Calculated properties

crystal; case; functional; surface energy [J/m²]
(100) orthorhombic AgInS₂ surface; film 10.5 angstroms in thickness; PET-MAD-S 1.6 (machine-learned potential); 0.41